Computed values

Within HSE06+SOC, the AlₓGa₁₋ₓAs (x = 0.1875)/InₓAl₁₋ₓP (x = 0.25) interface, (001) orientation, at the in-plane lattice constant of GaAs is found to have a conduction-band offset (second layer minus the first layer) of -0.206 eV, a valence-band offset (first layer minus the second layer) of 0.721 eV, a calculated bandgap of the first layer of 1.53 eV and a calculated bandgap of the second layer of 2.05 eV.
Within HSE06+SOC, In0.25Ga0.75As/In0.0625Ga0.9375As on GaAs(001) is found to have a conduction-band offset (second layer minus the first layer) of 0.165 eV, a valence-band offset (first layer minus the second layer) of 0.0765 eV, a calculated bandgap of the first layer of 0.950 eV and a calculated bandgap of the second layer of 1.19 eV.
the β-Al₀.₅In₀.₂₅Ga₁.₂₅O₃/β-(AlₓGa₁₋ₓ)₂O₃ (x = 0.25) interface, (001) orientation, at the in-plane lattice constant of β-Al₀.₅In₀.₂₅Ga₁.₂₅O₃ was studied in a dielectric-dependent hybrid+SOC, where its conduction-band offset (second layer minus the first layer) equals 0.177 eV, its calculated bandgap of the first layer equals 5.11 eV and its calculated bandgap of the second layer equals 5.29 eV.
In0.8125Ga0.1875As/AlAs0.6875Sb0.3125 on In0.625Al0.375As(001) was studied in HSE06+SOC, where its conduction-band offset (second layer minus the first layer) equals 0.909 eV, its valence-band offset (first layer minus the second layer) equals 0.153 eV, its calculated bandgap of the first layer equals 0.412 eV and its calculated bandgap of the second layer equals 1.47 eV.
Within HSE06+SOC, the InₓGa₁₋ₓAs (x = 0.875)/In₀.₃₇₅Al₀.₆₂₅As₀.₁₂₅Sb₀.₈₇₅ interface, (001) orientation, at the in-plane lattice constant of In₀.₈₇₅Al₀.₁₂₅As is found to have a conduction-band offset (second layer minus the first layer) of 1.31 eV, a valence-band offset (first layer minus the second layer) of -0.461 eV, a calculated bandgap of the first layer of 0.338 eV and a calculated bandgap of the second layer of 1.18 eV.
the In₀.₅₆₂₅Ga₀.₄₃₇₅As₀.₆₂₅P₀.₃₇₅/InₓAl₁₋ₓAs (x = 0.0625) interface, (001) orientation, at the in-plane lattice constant of InP was studied in HSE06+SOC, where its conduction-band offset (second layer minus the first layer) equals 0.516 eV, its valence-band offset (first layer minus the second layer) equals 0.245 eV, its calculated bandgap of the first layer equals 0.899 eV and its calculated bandgap of the second layer equals 1.66 eV.
the InₓGa₁₋ₓAs (x = 0.5)/InAs₁₋ₓPₓ (x = 0.75) interface, (001) orientation, at the in-plane lattice constant of InP was studied in HSE06+SOC, where its conduction-band offset (second layer minus the first layer) equals 0.177 eV, its valence-band offset (first layer minus the second layer) equals 0.265 eV, its calculated bandgap of the first layer equals 0.652 eV and its calculated bandgap of the second layer equals 1.09 eV.
the AlₓGa₁₋ₓAs (x = 0.1875)/In₀.₁₂₅Al₀.₈₇₅As₀.₁₂₅P₀.₈₇₅ interface, (001) orientation, at the in-plane lattice constant of GaAs was studied in HSE06+SOC, where its conduction-band offset (second layer minus the first layer) equals -0.301 eV, its valence-band offset (first layer minus the second layer) equals 0.700 eV, its calculated bandgap of the first layer equals 1.53 eV and its calculated bandgap of the second layer equals 1.93 eV.